Computed values

crystal  system  functional  volume per cation site (at the transition state) [Å³]  theoretical band gap (at the transition state) [eV]
Pca2₁ HfO2 with 6.25% In on cation sites, compensated by vacancies on 1.56% of O sites  (001) film, 0% biaxial strain, Hf30In2O63 SQS cell, homogeneous polarization switching with polar and spacer layers interchanged  r²SCAN+rVV10  33.30  4.16
polar o-Hf0.5Zr0.5O2 co-doped on the cation sublattice with Sc (9.38%) and V (9.38%)  stress-free, one Hf13Zr13Sc3V3O64 SQS, homogeneous ferroelectric reversal along the tetragonal-mediated path  r²SCAN+rVV10  33.22  2.31